Compound; Symmetry; Functional; Remark; Formation energy [eV per atom]
CaZnGe; P6₃/mmc, no. 194; optB86b-vdW; -; -0.6
Mg₂SiS₄; P3̄m1, no. 164; vdW-DF2; doubtful: it includes the strain energy of another functional's geometry; -1.3
TiMo₃As₈; Pm, no. 6; MS2; doubtful: it includes the strain energy of another functional's geometry; -0.3
KB₃S₅; P1, no. 1; r2SCAN-L; doubtful: it includes the strain energy of another functional's geometry; -0.7
IrRhCoCu; P3m1, no. 156; DFT (LDA); -; 0.1
SnPbCd6Se6Te2; Pm; DFT-PBEsol; -; -0.4
NaCa₂Fe₂N₃; Cc, no. 9; PET-OMat-S (machine-learned potential); -; -0.5
PtTi; P4/mmm, no. 123; PET-OMAD-S (machine-learned potential); -; -0.9
C₁₈H₁₀O₂; P2₁/c, no. 14; r2SCAN+D3(BJ); -; -0.1
La₃Rh₂InGa₂; Amm2, no. 38; PET-OMAD-S (machine-learned potential); -; -0.7
magnesium orthovanadate; R3̄m, no. 166; DFT (r2SCAN); -; -2.7
C₁₄H₁₄N₄Se₆; P1̄, no. 2; N12; doubtful: it includes the strain energy of another functional's geometry; 0.1
InBiSe₂; P4/mmm, no. 123; optPBE-vdW; -; -0.3
α-carbon monoxide; -; rev-vdW-DF2; -; -0.4
C20H10N4O2; P-1; r2SCAN+D3(BJ); doubtful: it includes the strain energy of another functional's geometry; -0.1
Hf₃SiO₈; I4̄2m, no. 121; MS-PBEl; -; -3.3